Computed values

NaCl (100) grown on Sb2S3 (100) was studied in r2SCAN+rVV10, where its ideal work of separation (W_sep) equals 0.222 J/m², its d_min (film–substrate) equals 2.88 Å and its interface dipole Δ equals -0.124 eV.

Within r2SCAN+rVV10, HfC (100) grown on MgO (100) (remark: this method failed a lab check: work of separation) is found to have an ideal work of separation (W_sep) of 0.625 J/m².